Simulation summary

crystal  case  method  remark  result
amorphous InGaZnO4  In atom (with a share of the trapped electrons; neighbours O at 2.06, 2.31, 2.31 and 2.38 Å; nearest metal Zn at 2.86 Å; 1.63 Å from the defect) at an O vacancy (charge 0; the missing O was bonded to 3 In and 1 Zn; nearest metals Zn at 1.6 Å, In at 1.6 Å, In at 2.3 Å, In at 2.5 Å and Ga at 3.6 Å)  r2SCAN meta-GGA  such values missed their lab check, which had only other elements; a learned potential made the glass  ¹¹⁵In quadrupole coupling C_Q (eQV_zz/h) -327 MHz; asymmetry parameter of the nuclear quadrupole interaction 0.54
SiO2(101) surface (α-cristobalite) bearing 4.9 OH/nm² as single silanols  reaction O-Ru(C5H5)* + H2O → O-Ru(OH)* + CpH (co-reactant's ligand exchange; following O-H* + RuCp2 → O-Ru(C5H5)* + CpH; the grafted Ru is bonded to one O and one OH of the surface), 1.63 nm² cell  r2SCAN+rVV10  -  bond distance of the new Ru-O bond in the product state 1.93 Å; bond distance of the new H-O bond in the product state 0.98 Å